Experimentally, CaSe (Fm-3m) has a refractive index of 2.245 (at 656 nm).
Q: What does r²SCAN+rVV10 with independent particles and HSE06's gap, at 589 nm give for rock-salt CaSe (space group Fm-3m) (on the r2SCAN+rVV10 structure)?
A: The refraction index is 2.34 and the optical anisotropy Δn is 0.000.